DFT results

* TlMg2SbO6 [R3]: hybrid DFT (HSE06) calculated band gap E_g 3.2 eV
* Mg4Ni6Ge2AsO16 [R3m]: r2SCAN+U calculated band gap E_g 0.0 eV
* TlI-type silver monochloride: DFT (r2SCAN) magnetic moment 0.0 Bohr magnetons per atom
* NaCl-type thorium nitride, wavelength: 633, thickness: 10: r2SCAN, from the optical spectrum free-carrier plasma energy 6.67 eV
* Ag2MgGeTe4 [I-4]: DFT (r2SCAN) r2SCAN Boltzmann-transport lattice thermal conductivity κ_l along the best-conducting direction at 300 K 1.04 W/(m·K)
* C14 Laves phase KAu2 [P63/mmc]: DFT (r2SCAN) B_0 62 GPa
* NiGeO3 [R-3], temperature: 300, grain: 20: r2SCAN+U (remark: without scattering by spins) maximum directional κ_L at 300 K from the r2SCAN+U phonon Boltzmann transport equation 18.87 W/(m·K), r2SCAN+U BTE mean phonon thermal conductivity at 300 K neglecting phonon-isotope scattering 18.49 W/(m·K), lattice thermal conductivity along the a axis at 300 K from the Boltzmann transport equation with r2SCAN+U 18.87 W/(m·K), b-axis κ_L at 300 K from the phonon BTE with r2SCAN+U 18.87 W/(m·K), κ_ph ∥ c (300 K, BTE, r2SCAN with Hubbard U) 16.44 W/(m·K)
* W5O14 [Cmmm]: DFT (r2SCAN) magnetic moment 0.0 Bohr magnetons per atom